{"compound": "Al5Ru6Si", "space_group": "Cmmm, #65", "method": "r²SCAN", "daylight through a 10 nm film [%]": 63, "width of hyperbolic range [eV]": 0.00, "mean interband ε2 from 800 to 2500 nm": 5.1}
{"compound": "KI4", "space_group": "P1", "method": "r2SCAN+rVV10", "daylight through a 10 nm film [%]": 83, "width of hyperbolic range [eV]": 2.59, "mean interband ε2 from 800 to 2500 nm": 0.94}
{"compound": "V3RbF9", "space_group": "P6/mmm, #191", "method": "r2SCAN+U", "daylight through a 10 nm film [%]": 100, "width of hyperbolic range [eV]": 0.46, "mean interband ε2 from 800 to 2500 nm": 0.37}
{"compound": "TiSe2", "space_group": "P63mc, #186", "method": "r2SCAN+rVV10", "daylight through a 10 nm film [%]": 56, "width of hyperbolic range [eV]": 0.00, "mean interband ε2 from 800 to 2500 nm": 14}
{"compound": "Sr", "space_group": "R-3m", "method": "r²SCAN", "daylight through a 10 nm film [%]": 51, "width of hyperbolic range [eV]": 0.00, "mean interband ε2 from 800 to 2500 nm": 24}
{"compound": "Mo3NaSe3", "space_group": "P63/m, #176", "method": "r²SCAN", "daylight through a 10 nm film [%]": 33, "width of hyperbolic range [eV]": 0.42, "mean interband ε2 from 800 to 2500 nm": 0.60}
{"compound": "Y4CaSe5", "space_group": "I4/m, #87", "method": "r²SCAN", "daylight through a 10 nm film [%]": 84, "width of hyperbolic range [eV]": 0.00, "mean interband ε2 from 800 to 2500 nm": 8.7}
{"compound": "HfRhKS3", "space_group": "P21/m, #11", "method": "r²SCAN", "daylight through a 10 nm film [%]": 71, "width of hyperbolic range [eV]": 0.20, "mean interband ε2 from 800 to 2500 nm": 7.9}
{"compound": "Bi2AuBa4As2", "space_group": "C2/m, #12", "method": "r2SCAN+rVV10", "daylight through a 10 nm film [%]": 33, "width of hyperbolic range [eV]": 0.37, "mean interband ε2 from 800 to 2500 nm": 4.0}
{"compound": "BaCa2LaAu", "space_group": "P4/mmm", "method": "r²SCAN", "daylight through a 10 nm film [%]": 41, "width of hyperbolic range [eV]": 0.00, "mean interband ε2 from 800 to 2500 nm": 28}
{"compound": "Al2ZnCu5", "space_group": "I41/amd, #141", "method": "r²SCAN", "daylight through a 10 nm film [%]": 45, "width of hyperbolic range [eV]": 0.00, "mean interband ε2 from 800 to 2500 nm": 2.9}
{"compound": "BaIn2Sb", "space_group": "P4mm", "method": "r2SCAN+rVV10", "daylight through a 10 nm film [%]": 21, "width of hyperbolic range [eV]": 0.33, "mean interband ε2 from 800 to 2500 nm": 9.1}